First-principles data

| compound | symmetry | system | method | remark | result |
|---|---|---|---|---|---|
| ordered Sn<sub>0.25</sub>Si<sub>0.25</sub>Ge<sub>0.5</sub> | #156 | neutral Li<sub>i</sub>, 36-atom supercell, elemental reference states | PET-OMat-S (machine-learned potential) | - | formation energy -0.39 eV |
| Co<sub>3</sub>PdSi<sub>4</sub> | #146 | neutral Co<sub>Pd</sub>, supercell of 32 atoms | PBEsol | - | average outward movement of the atoms coordinating the defect site -0.057 Å; max. displacement of host atoms 0.104 Å |
| ordered Hf<sub>0.5</sub>Ti<sub>0.5</sub>O<sub>2</sub> | #119 | (100) surface plane, t<sub>film</sub> = 7.8 Å | rSCAN | - | electron affinity (EA) 3.93 eV |
| Mg<sub>2</sub>CdZnO<sub>4</sub> | #99 | (110) surface plane, t<sub>film</sub> = 6.6 Å | MACE-MPA-0 (machine-learned potential) | - | surface energy 0.59 J/m^2 |
| Hf4TiSe10 | C2/m | sheet, 2 layers | r2SCAN+D3(BJ) | - | average nearest-neighbor distance 2.628 Å; geometric thickness (center to center of the outermost atoms) 9.349 Å; average interlayer spacing 6.191 Å |
| ordered Sc<sub>0.75</sub>In<sub>0.25</sub>N | #65 | neutral Vac<sub>N</sub> (next to 1 In and 5 Sc), supercell of 32 atoms | LDA | doubtful | net spin magnetic moment per cell 0.267 μ_B; maximum local spin moment 0.046 μ_B |
| NiCu | #12 | (100) surface plane, t<sub>film</sub> = 16.2 Å | PBEsol | doubtful | spin polarisation near the Fermi level -30.38 % |
| 2H-tungsten disulphide | #194 | freestanding sheet, 3 layers thick | LDA | - | energy of cleavage 0.20 J/m^2 |
| InGa3TeSeS2 | P3m1, trigonal | - | PET-OMAD-S+D3(BJ) (machine-learned potential) | - | volume per atom 23.7 Å³ per atom |
| TiGe<sub>2</sub>O<sub>6</sub> | #5 | (001) surface plane, t<sub>film</sub> = 5.9 Å | HSE06 | - | calculated VBM–CBM gap 4.43 eV |
| AlBN<sub>2</sub> | #8 | (010) surface plane, t<sub>film</sub> = 4.1 Å | PBEsol | - | calculated E<sub>g</sub> (direct) 1.363 eV |
| CdZnAlGa<sub>3</sub>O<sub>8</sub> | #160 | - | LAK | doubtful: it includes the strain energy of another functional's geometry | mixing energy relative to CdZnGa<sub>4</sub>O<sub>8</sub> and CdZnAl<sub>4</sub>O<sub>8</sub> in the F-43m structure 4.025 meV per atom |
| Fe6AlAsN2 | I-42m | - | PBEsol | - | net spin moment 0.45 μB per atom |
| In<sub>2</sub>NP | #26 | (110) surface plane, t<sub>film</sub> = 13.3 Å | PBEsol | - | electron affinity (EA) 4.74 eV |
| LuNbSe<sub>4</sub> | #187 | Mo<sub>Nb</sub>, -1% biaxial strain in the (0001) plane, 1/4 doping | PBE+D3(BJ) | - | substitution energy 0.71 eV |
| ordered Sn<sub>0.5</sub>Si<sub>0.5</sub>O<sub>2</sub> | #20 | (110) surface plane, t<sub>film</sub> = 5.1 Å | r2SCAN+D3(BJ) | - | VBM depth below vacuum 8.63 eV |
| Hf3NbC4 | R-3m | S substituting for C (next to 6 Hf), 1 in 16 | LDA | - | average DOS within approximately ±0.4 eV of the Fermi level 0.225 states/eV per atom |
| diiron arsenide | #129 | Ni<sub>Fe</sub> (12-fold site), 1-in-16 replacement | PBEsol | - | substitution energy -0.17 eV |
| TlF | - | sheet | HSE03 | - | electron affinity (EA) 1.88 eV |
| ordered Mg<sub>0.5</sub>Zn<sub>0.5</sub>O | #160 | neutral Vac<sub>Mg</sub> (site 2 of 2), 32-atom supercell, elemental reference states | PBE | - | formation energy 7.93 eV |
| MgCaCl<sub>4</sub> | #10 | - | HSE06@PBE | - | calculated E<sub>g</sub> (direct) 6.421 eV |
| Hf2Si3C5 | P3m1 | P substituting for C (site 5 of 5), 1 in 15 | AM05 | doubtful: the moment doesn't fit the electron count, so bands are partly filled on this k-mesh | net spin magnetic moment per cell 0.746 μ_B; maximum local spin moment 0.069 μ_B |
| Al<sub>3</sub>InB<sub>2</sub>N<sub>6</sub> | #1 | - | r2SCAN | - | a 4.769 Å; b 5.199 Å; lattice parameter c 5.213 Å |
| bismuth telluride iodide | #186 | - | r2SCAN+D3(BJ) | - | a 4.361 Å; lattice parameter c 14.07 Å |
| Li2ReCl6 | R-3 | sheet, 1 layer | PBE+D3(BJ) | - | electron affinity (EA) 5.29 eV |
| Co<sub>2</sub>PtAl | #47 | - | PBEsol | without LO-TO splitting | highest Γ-point phonon frequency 331 cm⁻¹ |
| Ag2CuSn | P21/m | - | PBEsol | - | volume per atom 16.8 Å³ per atom |
| Mg3CdO4 | Pm-3m | - | HSE06 | - | calculated VBM–CBM gap 2.62 eV |
| B2 nickel monoaluminide | - | neutral N<sub>i</sub>, 32-atom cell, Al-rich growth conditions | r2SCAN | - | formation energy 1.74 eV |
| ordered Ge<sub>0.4</sub>Si<sub>0.6</sub> | #2 | - | PBEsol | - | calculated width of the largest electronic gap close to E<sub>F</sub> 0.434 eV; calculated E<sub>LUMO</sub> − E<sub>HOMO</sub> 0.434 eV |
| magnesium sulphide | #186 | neutral Vac<sub>Mg</sub> (site 1 of 2), 32-atom cell, S-rich growth conditions | PBE+D3 | doubtful: it includes the strain energy of another functional's geometry | formation energy 2.96 eV |
| TiMoSi<sub>2</sub> | #187 | (010) surface plane, t<sub>film</sub> = 7.3 Å | PBEsol | - | average nearest-neighbor distance 2.508 Å; vertical distance between the film's topmost and bottommost nuclei 5.767 Å; smallest interatomic separation 2.463 Å |